Simulation summary

When Si2AsPH2 (P2_1) is calculated with r²SCAN, the theoretical band gap is 2.44 eV.